First-principles data

[HSE06 hybrid DFT] HfZrO4 in Pc, vacancy of O next to a vacancy of Zr, on the O site with 2 Hf + 1 Zr neighbours at a mean 2.11 Å, net spin 1 μB at charge +1 and 0 μB at charge 0, in a metastable form at charge 0 (remark: such energies were too low in their lab check): vertical emission energy if radiative (electron capture at charge +1) = 2.43 eV, vertical photoionization energy (electron release from charge 0) = 5.56 eV
[HSE06 on r2SCAN geometries] amorphous In-Ga mixed oxide with a molar In-to-Ga ratio of 3:1, O atom (bonded to 4 In; 3.48 Å from the defect) at interstitial H (charge +1; as a hydroxyl; nearest metals Ga at 2.2 Å, In at 2.6 Å, In at 3.0 Å, Ga at 3.1 Å and In at 3.2 Å) (remark: such values missed their lab check; a learned potential made the glass): quadrupole coupling C_Q of ¹⁷O = -2.20 MHz
[r2SCAN+rVV10] a 2-atom Pd cluster on bare Ge(100), with buckled dimers (p(2×2)), lowest form found, including any reaction with the surface (remark: this method missed its lab check; an atom lies within the surface; the lowest form lies wholly beneath the top layer; it reacts with the surface, and a lower structure may well be missing; this method wrongly makes the bulk metal magnetic): energy per atom relative to the bulk metal = 0.10 eV
[PBE0-D3(BJ)/SMD//B3LYP-D4] the aqueous cleavage of the Si-Si bond of SiH(OH)-Si on an edge of a ten-atom cage cut from silicon and capped with H, as on a (100) face (a cluster model of silicon) by water (helped by H3PO4), 3 further explicit waters, etchant at 1 mol/L, an alternative to the lowest path found, direct path with no adduct (remark: this method missed its lab check): Gibbs energy barrier at 25 °C (largest rise from the reactants or any minimum reached first) = 98.3 kJ/mol
[r2SCAN meta-GGA] amorphous Ga-Zn oxide (Ga:Zn = 1:2), O atom (bonded to 2 Ga and 1 Zn; to 2 Ga and 2 Zn without the defect; 2.67 Å from the defect) at interstitial H (charge +1; as a hydroxyl; nearest metals Zn at 2.3 Å, Zn at 2.4 Å, Ga at 2.5 Å, Zn at 2.5 Å and Zn at 2.5 Å) (remark: such values missed their lab check; a learned potential made the glass): quadrupole coupling C_Q of ¹⁷O = 4.81 MHz, field-gradient asymmetry η = 0.28
[RPBE-D3//r2SCAN+rVV10] Hf(NMe2)4 adsorbed on InP(100)-(2×2), ending in P dimers with one H each, non-dissociative adsorption, θ = 0.72 nm⁻² (remark: not checked against measurements): adsorption energy (negative if bound) = -0.93 eV
[r2SCAN meta-GGA] Cl_Si at the coincidence-site-lattice interface between Si-terminated NiSi₂(111) and O-terminated α-quartz SiO₂(0001), solute occupying an Si site 0.7 Å from the interface plane, one per 0.88 nm², surface cells matched 7:4, rotated by 19.1°, SiO₂ strained 2.4% and 2.4% (remark: not checked against measurements; an idealized interface, with no sites tried inside the SiO2; the partner has distorted; the solute relaxes over 1 Å off that site): segregation energy from a substitutional site in bulk NiSi2 (negative if bound) = -2.93 eV
[r2SCAN+rVV10] bare (010) β-Ga₂O₃, surface Ga atom (bonded to 4 O; 0.5 Å below the adsorbate-free surface's top heavy atom) beside reacted BCl3 (split into BCl2 (on Ga and O) and Cl (on Ga)), coverage 0.73 × 10¹⁴ cm⁻² (remark: the surface is metastable, as it has a lower form; other products may be lower): shortest bond length Ga-O = 1.74 Å, longest bond length Ga-O = 2.21 Å
[r2SCAN meta-GGA] amorphous In-Ga-Zn oxide (In:Ga:Zn = 1:3:6), Ga atom (neighbours O at 1.86, 1.86, 1.87 and 1.90 Å; nearest metal Zn at 2.76 Å; 1.98 Å from the defect) at an O vacancy (charge +2; the missing O was bonded to 2 Ga and 1 Zn; nearest metals Ga at 2.0 Å, Zn at 2.5 Å, Zn at 3.1 Å, Ga at 3.2 Å and Zn at 3.4 Å) (remark: not checked against measurements; a learned potential made the glass; includes a lasting rearrangement of the glass; without the cell's charged background, about 0.2 eV higher per unit of positive charge; with the core hole its sign may differ): initial-state Ga 1s binding-energy shift (relative to its element's mean in the defect-free film) = 0.61 eV, initial-state Ga 1s binding-energy shift (relative to the same atom without the defect) = 0.83 eV
[rev-vdW-DF2 with HSE06 band edges] Al₈SbAs₇ in F4̄3m, interstitial nickel, chemically ordered alloy, elemental reservoirs (Δμi = 0 for all species) (remark: a lower state may be missing; not checked against measurements): formation energy with Fermi level in mid gap = 1.15 eV, most stable charge with Fermi level in mid gap = 0.00 e
[r2SCAN meta-GGA] a-InGaZnO (In:Ga:Zn = 1:2:1), O atom (bonded to 1 In, 1 Ga and 1 Zn; 2.67 Å from the defect) at an O vacancy (charge 0; the missing O was bonded to 1 In and 2 Ga; nearest metals Ga at 1.6 Å, In at 1.9 Å, Ga at 2.4 Å, Zn at 2.8 Å and In at 3.6 Å) (remark: not checked against measurements; a learned potential made the glass; with the core hole its sign may differ): initial-state O 1s binding-energy shift (relative to its element's mean in the defect-free film) = 0.22 eV, initial-state O 1s binding-energy shift (relative to the same atom without the defect) = 0.11 eV
[HSE06 on r2SCAN geometries] carborundum in F4̄3m, B on C's site at the Si core of the 90° Shockley partial, Burgers vector 1/6⟨112⟩, line along ⟨110⟩, glide plane (111), core structure: glide set, with the double-period reconstruction, one defect per 12.3 Å of line (remark: not checked against measurements): most stable charge state (at the core, Fermi level at mid-gap) = 1 e, most stable charge state (in the bulk, Fermi level at mid-gap) = -1 e, transition level above the bulk valence band (+1/-1, at the core) = 1.48 eV, transition level above the bulk valence band (+1/0, in the bulk) = 0.13 eV, transition level above the bulk valence band (0/-1, in the bulk) = 0.67 eV
[HSE06 on r2SCAN geometries] a-InGaZnO (In:Ga:Zn = 3:1:1), O atom (bonded to 2 In and 1 Ga; 2.93 Å from the defect) at an O vacancy holding one H (charge +1; as H on metal; the missing O was bonded to 2 In and 1 Ga; nearest metals Ga at 1.8 Å, In at 2.1 Å, In at 2.6 Å, In at 3.2 Å and In at 3.7 Å) (remark: such values missed their lab check; a learned potential made the glass): quadrupole coupling C_Q of ¹⁷O = 6.13 MHz
[HSE06 hybrid DFT] wurtzite gallium mononitride in P6₃mc, germanium–vacancy complex (Ge_Ga–v_Ga), net spin moment: 2 μB for charge 0, 1 μB for charge -1 (remark: such barriers missed their lab check, and real ones can be far lower): Marcus capture barrier (electron capture at charge 0) = 0.65 eV
[r2SCAN meta-GGA] alpha-quartz silicon(IV) oxide, carbon–sodium complex (C_Si–Naᵢ), most favourable atomic arrangement for each defect charge (remark: the supercell may bias an open shell's anisotropy; not checked against measurements): slope of the formation energy with tensile biaxial strain in the (001) plane (charge 0) = -88 meV/%, slope of the formation energy with tensile strain under uniaxial stress along [100] (charge 0, minimum over orientations) = -43 meV/%, slope of the formation energy with tensile strain under uniaxial stress along [100] (charge 0, maximum over orientations) = -31 meV/%
[rev-vdW-DF2] bare rutile TiO2(110), ordered monolayer of the carboxylic acid C5H10O2 (R-COOH → RCOO* + H*, R = butyl, H* on a surface anion), 2.61 molecules per nm², 1 per cell (remark: this kind of calculation missed its lab check; sensitive to the slab's thickness): monolayer thickness (from the uncoated surface's top atom to the molecules', not counting H) = 3.1 Å
[transition-state theory with Eckart tunneling on r2SCAN-D4//ωB97X-D3(BJ)] oxygen-transfer redox reaction RhH(PF₃)₃(g) + N₂O(g) → RhH(O)(PF₃)₃(g) + N₂(g) (remark: the same calculation in ωB97M-V missed its lab check on rates; needs a change of spin, so may be far slower; a far lower saddle may exist): log10 of the rate constant in cm³ molecule⁻¹ s⁻¹ (100 °C, singlet path, high-pressure limit) = -35.4, log10 of the rate constant in cm³ molecule⁻¹ s⁻¹ (200 °C, singlet path, high-pressure limit) = -30.7, log10 of the rate constant in cm³ molecule⁻¹ s⁻¹ (300 °C, singlet path, high-pressure limit) = -27.6, log10 of the rate constant in cm³ molecule⁻¹ s⁻¹ (400 °C, singlet path, high-pressure limit) = -25.3
[HSE06 hybrid DFT] interstitial-type O defect near the interface of an orthorhombic Hf₀.₅Zr₀.₅O₂(100) layer on non-crystalline Al₂O₃, within amorphous Al₂O₃, 2.4 Å off interface 1, attached to 4 Al in charge state q = 0, to 3 Al in charge state q = -2 (remark: one site in one model; shallow levels aren't counted): stable charge with the Fermi level at the VBM of orthorhombic Hf0.5Zr0.5O2 = 0.00 e, stable charge with the Fermi level at the CBM of orthorhombic Hf0.5Zr0.5O2 = -2 e
[r2SCAN meta-GGA] amorphous In-Zn mixed oxide with a molar In-to-Zn ratio of 1:2, In atom (neighbours O at 2.03, 2.06, 2.10, 2.17 and 2.36 Å; nearest metal Zn at 3.00 Å; 1.95 Å from the defect) at an O vacancy (charge +2; the missing O was bonded to 2 In and 2 Zn; nearest metals Zn at 1.9 Å, In at 1.9 Å, Zn at 2.0 Å, In at 2.5 Å and Zn at 3.0 Å) (remark: not checked against measurements; a learned potential made the glass; without the cell's charged background, about 0.2 eV higher per unit of positive charge; with the core hole its sign may differ): initial-state In 1s binding-energy shift (relative to its element's mean in the defect-free film) = 0.26 eV, initial-state In 1s binding-energy shift (relative to the same atom without the defect) = 0.58 eV
[DD-RSH-CAM] zinc blende gallium monophosphide in F4̄3m, silver atom occupying a gallium lattice site (remark: a further charge may be stable): highest stable charge = 0.00 e, lowest stable charge = -2 e
[r2SCAN meta-GGA] amorphous InGaZnO4 of low density (5.24 g/cm³), Zn atom (neighbours O at 1.91, 1.95 and 2.13 Å; H at 1.68 Å; nearest metal Zn at 2.85 Å; 1.68 Å from the defect) at an O vacancy holding one H (charge 0; as H on metal; the missing O was bonded to 1 In and 2 Zn; nearest metals Zn at 1.6 Å, Zn at 2.0 Å, In at 2.1 Å, Zn at 3.8 Å and In at 4.0 Å) (remark: a learned potential made the glass; it may ionize in a larger cell; this form is never the stable one in HSE06): net s spin on the atom (in its PAW sphere) = 0.018 electrons, net p spin on the atom (in its PAW sphere) = 0.019 electrons, net d spin on the atom (in its PAW sphere) = 0.004 electrons
[r2SCAN meta-GGA] amorphous In-Zn oxide (In:Zn = 2:1), O atom (bonded to 3 In and 1 Zn; 2.97 Å from the defect) at an O vacancy holding one H (charge -1; as H on metal; the missing O was bonded to 3 In and 1 Zn; nearest metals In at 1.9 Å, In at 2.1 Å, In at 2.6 Å, Zn at 2.7 Å and In at 2.9 Å) (remark: such values missed their lab check; a learned potential made the glass; it may ionize in a larger cell; metals trap two of the electrons, and in HSE06 such forms are almost never as stable as charge +1; the sign means little, as η is near 1): quadrupole coupling C_Q of ¹⁷O = -3.15 MHz, field-gradient asymmetry η = 0.91
[r2SCAN ΔSCF on r2SCAN+rVV10 geometries] bare m-HfO₂(001) surface, O atom (in C6H15O3Si; bonded to C and Si) of reacted Si(OEt)4 (split into C6H15O3Si (on Hf and O) and C2H5O (on Hf)), coverage 0.95 × 10¹⁴ cm⁻² (remark: not checked against measurements; the surface is metastable, as it has a lower form; other products may be lower): core-level O 1s binding-energy shift (relative to O bonded to C and Si in gaseous Si(OEt)4) = 1.08 eV, initial-state part of the O 1s shift (relative to O bonded to C and Si in gaseous Si(OEt)4) = 2.08 eV, final-state (screening) part of the O 1s shift (relative to O bonded to C and Si in gaseous Si(OEt)4) = -1.00 eV
[r2SCAN meta-GGA] interstitial O near the interface of amorphous ZrO2 on amorphous Al2O3, 4.3 Å into the amorphous ZrO2 from interface 1, bonded to 1 O + 2 Zr at charge +2, bonded to 3 Zr at charge -2, Fermi level at the VBM of amorphous ZrO2, against O2 molecules (remark: one site in one model; its depth differs with its charge; not checked against measurements): formation energy (charge +1) = 0.21 eV, formation energy (charge -2) = 2.83 eV
[HSE06 on r2SCAN geometries] amorphous In-Ga-Zn oxide (In:Ga:Zn = 5:1:3), O atom (bonded to 3 In and 1 Zn; 3.00 Å from the defect) at an O vacancy holding one H (charge -1; as H on metal; the missing O was bonded to 2 In and 2 Zn; nearest metals Zn at 1.7 Å, Zn at 2.0 Å, In at 2.3 Å, In at 2.4 Å and Ga at 3.5 Å) (remark: such values missed their lab check; a learned potential made the glass; it may ionize in a larger cell; metals trap two of the electrons, and in HSE06 such forms are almost never as stable as charge +1; the sign means little, as η is near 1): quadrupole coupling C_Q of ¹⁷O = -2.02 MHz
[r2SCAN meta-GGA] amorphous In-Ga mixed oxide with a molar In-to-Ga ratio of 1:2, Ga atom (bonded to 5 O; 3.36 Å from the defect) at an O vacancy (charge 0; the missing O was bonded to 1 In and 2 Ga; nearest metals Ga at 1.6 Å, In at 1.7 Å, Ga at 1.9 Å, Ga at 3.0 Å and Ga at 3.4 Å) (remark: such values missed their lab check; a learned potential made the glass): quadrupole coupling C_Q of ⁷¹Ga = 11.7 MHz, field-gradient asymmetry η = 0.59
[r2SCAN+rVV10//rev-vdW-DF2] the reaction CH3C(O)2CHC(CH3)O* → CH3C(CH)O* + CH3C(O)O* on Pt(111) (remark: not checked against measurements): reaction energy (each species adsorbed separately) = -1.56 eV
[r2SCAN meta-GGA] C_i near SiO₂/4H-SiC on the polar (0001) and (0001̄) faces (model 3), 5.4 Å into the 4H-SiC from interface 2, the C face, (000-1), of 4H-SiC against SiO2, bonded to 1 C + 2 Si at charge +2, bonded to 4 Si at charge -2, Fermi level at the VBM of 4H-SiC, against graphite (remark: one site in one model; not checked against measurements): formation energy (charge +2) = 4.70 eV, formation energy (charge +1) = 5.15 eV, formation energy (charge 0) = 6.30 eV, formation energy (charge -1) = 8.66 eV
[r2SCAN meta-GGA] tetragonal (P42/nmc) ZrO2 with La on 3.12% of the cation sites and H on 1.56% of the anion sites, stress-free, one quasi-random Zr31LaO63H cell (remark: the same calculation in r2SCAN+rVV10 missed its lab check; functionals disagree widely): mean static permittivity (at fixed strain) = 85.9, lowest principal static permittivity (at fixed strain) = 18.6, middle principal static permittivity (at fixed strain) = 85.0, highest principal static permittivity (at fixed strain) = 154.2
[optB86b-vdW on r2SCAN geometries] scandium trialuminide in Pm3̄m, calcium atom occupying a scandium lattice site, chemical-potential range limited by precipitation of the pure elements or by vacancies forming spontaneously, without other compounds as competing phases (remark: not checked against measurements): solution energy (Al-rich, Ca from bulk Ca) = -0.74 eV, solution energy (Sc-rich, Ca from bulk Ca) = 1.18 eV
[DFT (PBEsol)] Co substitution for W at the (114)[11̄0] symmetric tilt GB in C11b-type WSi₂, area per solute atom of 0.82 nm² (remark: not checked against measurements): segregation energy from a substitutional site in bulk WSi2 (negative if bound) (most stable site) = -1.82 eV
[r2SCAN meta-GGA] an extra Ca atom in hydrogenated amorphous silicon carbonitride (SiCN:H) with 21% H, charge 0, mean over cells' lowest sites (remark: not checked against measurements; the glass is a bond-switching model; the guest binds to a flaw of the glass in some cells; the glass settled further in some cells): solution energy (against bulk Ca) = -3.51 eV, solution energy (against a free Ca atom) = -5.62 eV